Calculated properties

formula & space group & system & theory & remark & result & lab value \\
\hline
Li3AuS2 & Ibam & (010) surface, 5.6 Å film & PBEsol & - & electron affinity 2.0 eV & - \\
monoclinic GaAl₂PAs₂ & Cm & - & PBEsol & - & shear modulus (Hill average) 42.93 GPa; Young's modulus (Hill average) 108.4 GPa; Poisson's ratio (Hill average) 0.263; Vickers hardness (empirical estimate) 6.483 GPa & - \\
TeO3 & Pnma & - & PBEsol & doubtful: it includes the strain energy of another functional's geometry & formation energy -0.9 eV per atom & TeO3 (R-3c): formation enthalpy = -83.6 kcal/mol \\
TiAl3-type VPt₃ & - & (1 0 0) facet, film thickness 7.7 Å & PET-OMat-S (machine-learned potential) & - & surface energy 2.2 J/m² & - \\